Ti<sub>2</sub>TaRu<sub>3</sub> in Cmmm, No. 65, (010) facet, 6.5 Å thick film by GAM (remark: doubtful: it includes the strain energy of another functional's geometry) => surface energy 2.8 J/m2
RbKI<sub>2</sub>O<sub>6</sub> in Pm, No. 6, v<sub>O</sub><sup>0</sup> (1-fold site), calculated in a cell of 30 atoms by HSE06 => mean outward shift of the defect site's first shell of neighbours -0.385 Å, largest shift of a host atom 1.062 Å
ZrSn2O6 in P-31m, Hf substituting for Zr, 1 in 6 by DSH => calculated widest gap near the Fermi level 6.137 eV, calculated gap between filled and empty levels 6.137 eV
CsRbK<sub>2</sub>Sr<sub>4</sub>Bi<sub>4</sub> in I4mm, No. 107 by PBEsol => formation energy -0.7 eV/atom
Sn3PtS4Se4 in P1, neutral Se-on-Sn antisite (site 2 of 3), 24-atom cell by HSEsol => calculated widest gap near the Fermi level 1.283 eV, calculated gap between filled and empty levels 1.283 eV
Sc2SbTe in P63/mmc, (11-20) surface, 6.1 Å film by r2SCAN => density of states within about 0.2 eV of the Fermi level 0.650 states/eV per atom
Mg<sub>2</sub>CdZn<sub>5</sub>O<sub>8</sub> in P3m1, No. 156, Zn<sub>Mg</sub><sup>0</sup> (site 1 of 2), vs. pure elements, 48 atoms/cell by PBEsol => formation energy 2.3 eV
Ag<sub>3</sub>F<sub>8</sub> in P2<sub>1</sub>/c, No. 14, Hg<sub>Ag</sub> (site 1 of 2), with 16.7% mercury by PBEsol (remark: doubtful) => lattice constant a 5.151 Å, lattice constant c 7.789 Å, change in volume per atom 1.402 %
InGa<sub>4</sub>NAs<sub>4</sub> in R3m, No. 160, v<sub>Ga</sub><sup>0</sup> (site 1 of 4), calculated in a cell of 40 atoms by HSE06 (remark: doubtful) => net spin moment of the cell 0.500 μB, largest spin moment on one atom 0.093 μB
SrMgPdSi<sub>2</sub> in I-4m2, No. 119, (100) facet, 4.2 Å thick film by HSE06 (remark: doubtful) => density of states within about 0.2 eV of the Fermi level 0.459 states/eV per atom
InGa<sub>3</sub>P<sub>3</sub>Sb in Pm, No. 6, In<sub>P</sub><sup>0</sup> (next to 4 Ga), calculated in a cell of 32 atoms by mTASK => calculated gap between filled and empty levels 0.000 eV
SrCuCrAs2 in I-4m2, (100) surface, 6.0 Å film by r2SCAN => calculated band gap 0.0 eV
Ti<sub>6</sub>InBi in Pm-3, No. 200, Ti<sub>In</sub><sup>0</sup>, calculated in a cell of 32 atoms by r2SCAN => density of states within about 0.4 eV of the Fermi level 1.310 states/eV per atom
InNbO<sub>4</sub> in Pnc2, No. 30, In<sub>Nb</sub><sup>0</sup>, vs. pure elements, 24 atoms/cell by r2SCAN => formation energy 8.6 eV
Ba<sub>2</sub>YS<sub>3</sub> in P-3m1, No. 164, (11-20) facet, 12.5 Å thick film by r²SCAN+rVV10 => density of states within about 0.2 eV of the Fermi level 0.423 states/eV per atom
Ni<sub>2</sub>GeO<sub>4</sub> in I4<sub>1</sub>/amd, No. 141, Fe<sub>Ni</sub>, 1/8 substitution by HSE06 (remark: doubtful: it includes the strain energy of another functional's geometry) => substitution energy -0.1 eV
NbGe<sub>2</sub> in P3<sub>2</sub>12, No. 153, Mg<sub>Ge</sub>, 1/18 substitution by r²SCAN+SOC (remark: doubtful: it includes the strain energy of another functional's geometry) => substitution energy 0.4 eV
Y<sub>4</sub>Cu<sub>4</sub>O<sub>4</sub>SeS<sub>3</sub> in I4mm, No. 107 by MACE-MPA-0+D3(BJ) (machine-learned potential) => formation energy -2.1 eV/atom
anticotunnite Li<sub>2</sub>O, P<sub>O</sub>, with 25% phosphorus by PBEsol+D3 (remark: doubtful) => net spin moment of the cell 0.098 μB, largest spin moment on one atom 0.077 μB
Hf<sub>2</sub>TaMoSi<sub>2</sub> in Pmc2<sub>1</sub>, No. 26, Mo<sub>Hf</sub><sup>0</sup> (9-fold site), vs. pure elements, 24 atoms/cell by PET-OMAD-S (machine-learned potential) => formation energy 1.6 eV
Ge<sub>3</sub>Si<sub>3</sub>C<sub>4</sub> in C2, No. 5 by GFN1-xTB (tight binding) => density of states within about 0.4 eV of the Fermi level 0.136 states/eV per atom
Ni2Ag2In5Bi in P3m1, Pb substituting for In (6-fold site), 1 in 15 by r²SCAN+SOC => density of states within about 0.4 eV of the Fermi level 0.409 states/eV per atom
La<sub>3</sub>Zn<sub>2</sub>Al in P4/mmm, No. 123, (110) facet, 5.2 Å thick film by BEEF-vdW (remark: doubtful) => density of states within about 0.2 eV of the Fermi level 1.106 states/eV per atom
GaAl<sub>4</sub>As<sub>2</sub>Sb<sub>3</sub> in P1, No. 1 by B3LYP => calculated widest gap near the Fermi level 1.758 eV, calculated gap between filled and empty levels 1.758 eV
MgAg<sub>2</sub>Cu, thin film exposing the (100) face, film thickness ca. 10 Å, Miller indices {110} in the underlying tetragonal lattice, Au substitution at the outermost Ag positions by HSE12s+SOC => density of states within about 0.2 eV of the Fermi level 0.295 states/eV per atom
YAgAl<sub>2</sub> in C2/m, No. 12 by r2SCAN => density of states within about 0.4 eV of the Fermi level 0.484 states/eV per atom
CsNa<sub>2</sub>TaSe<sub>2</sub>S<sub>2</sub> in Fmm2, No. 42 by PBEsol => formation energy -1.1 eV/atom
TiAgZn<sub>6</sub> in P4/mmm, No. 123, Zr<sub>Ti</sub>, 1/4 substitution by r²SCAN+SOC => density of states within about 0.4 eV of the Fermi level 0.332 states/eV per atom
CaPtAs in P-6m2, No. 187, (11-20) facet, 6.3 Å thick film by HSE06 => density of states within about 0.2 eV of the Fermi level 0.203 states/eV per atom
Cs2RuO2Cl4 in I4/mmm, (100) surface, 7.2 Å film by HISS+SOC => calculated smallest direct gap 3.974 eV
TiBi2 in Fddd, (100) surface, 4.3 Å film by PBEsol => surface energy 0.9 J/m2
Fe<sub>5</sub>Ir in Cmmm, No. 65, (010) facet, 8.6 Å thick film by HSE06 => density of states within about 0.2 eV of the Fermi level 0.283 states/eV per atom, largest spin moment on one atom 3.445 μB